- Au-Cu-Zn compound AuCu2Zn (space group I4/mmm): DFT (PBEsol) ΔEf -0.12 eV atom⁻¹
- zirconium molybdenum germanide Zr2MoGe6 (space group C222): r2SCAN+SOC density of states within about 0.2 eV of the Fermi energy 0.264 states/eV per atom
- Mg-Pt compound MgPt3 (space group Cmmm), Cd_Mg, on 1 of 8 sublattice sites: optB86b-vdW (remark: doubtful: it includes the strain energy of another functional's geometry) energy of substitution 1.33 eV
- hafnium sulfide HfS (space group I4_1md): SevenNet-0 (machine-learned potential) V/N 17.4 Å3/atom
- InAl4PSb4 (space group I-4), (100) surface, 19.2 Å film: HSEsol calculated E_gap 1.07 eV
- GaAl2AsSb2 (space group I-4m2), (100) surface, 8.5 Å thick film: hybrid DFT (HSE06) mean nearest-neighbour (NN) spacing 2.548 Å, film thickness t from the outermost nuclear positions 7.003 Å, closest atom–atom distance 2.434 Å
- Mn4AuC2As (space group P-6m2): MACE-MPA-0 (machine-learned potential) V/N 11.9 Å3/atom
- Ba-Mg-Ag compound BaMg6Ag2 (space group P4/mmm): PET-OMat-S (machine-learned potential) c44 24.30 GPa, isotropic Poisson ratio (VRH) 0.342
- nickel gold arsenide NiAu3As8 (space group R-3), V_Au⁰, 24-atom supercell, referenced to the pure elements: r2SCAN+SOC (remark: doubtful: it includes the strain energy of another functional's geometry) E_form 1.67 eV
- titanium silicide TiSi2 (space group P3_212), Pb_Si, on 1 of 18 sublattice sites: SOGGA (remark: doubtful: it includes the strain energy of another functional's geometry) energy of substitution 2.62 eV
- φ-AgIn2 (space group I4/mcm), Na substituting for In, 1 in 16: r2SCAN+D3(BJ)-ATM+SOC density of states within about 0.4 eV of the Fermi energy 0.369 states/eV per atom
- Sr-Ag-In compound Sr2Ag2In (space group C2/c): DFT (r2SCAN) closest atom–atom distance 2.846 Å
- Ca5Ir3S6O6 (space group P-62m): hybrid DFT (HSE06) (remark: doubtful) E_mix (ref. Ca5Ir3O12 and Ca5Ir3S12, both P-62m) 245.0 meV atom⁻¹
- Ti-Ni-Cu compound Ti4NiCu (space group P4/mmm), Zn_Ni, on 1 of 4 sublattice sites: DFT (r2SCAN) energy of substitution 0.50 eV
- In5AlAs4Sb2 (space group P1), Sn_Sb (next to 1 Al and 3 In), on 1 of 4 sublattice sites: DFT (r2SCAN) unit-cell parameter a 4.315 Å, length of lattice vector b 7.216 Å, c-axis lattice parameter 11.62 Å, average distance from the dopant site to its 4 nearest neighbors 2.742 Å, lattice volume change on a per-atom basis -0.047 %
- Al3InS4 (space group Pm): DFT (PBEsol) theoretical density 3.200 g/cm3, mean nearest-neighbour (NN) spacing 2.335 Å, unit-cell parameter a 4.579 Å, length of lattice vector b 3.681 Å, c-axis lattice parameter 9.975 Å, lattice parameter β (conventional cell) 90.74 deg